First-principles data

HSE06+D3(BJ) run on Hf3ZrTaS10 (P3m1, No. 156), neutral missing S atom (site 4 of 10), 45-atom cell, chemical potentials of the pure elements (remark: doubtful: it includes the strain energy of another functional's geometry) finished: E_form = 2.9 eV
HSE06 run on YFe4Si2 (100) surface (P4_2/mnm, No. 136), 7.0 Å thick film (remark: doubtful: it includes the strain energy of another functional's geometry) finished: E_surf = 2.1 J m⁻²